Crystal, System, Method, Remark, Result
V_O near the orthorhombic Hf0.5Zr0.5O2(100)/amorphous Al2O3 interface, "site with 2 Al, 1 Hf and 1 Zr neighbors in amorphous Al2O3, 0.1 Å away from interface 2", r2SCAN, one site in one model; a metastable level in HSE06; a lower structure may be missing; the same calculation in HSE06 missed its lab check, position of the +2/+1 level above the valence-band top of orthorhombic Hf0.5Zr0.5O2 3.58 eV
V_O–2H complex near the o-Hf0.5Zr0.5O2(100)/a-SiO2 interface, "in the amorphous SiO2, 1.9 Å away from interface 1", HSE06, one site in one model; a metastable level; the passivant doesn't stay bonded at the defect; this method missed its lab check, position of the +2/+1 level above the valence-band top of orthorhombic Hf0.5Zr0.5O2 5.36 eV; position of the +1/0 level above the valence-band top of orthorhombic Hf0.5Zr0.5O2 1.98 eV; position of the 0/-1 level above the valence-band top of orthorhombic Hf0.5Zr0.5O2 5.29 eV; position of the -1/-2 level above the valence-band top of orthorhombic Hf0.5Zr0.5O2 4.02 eV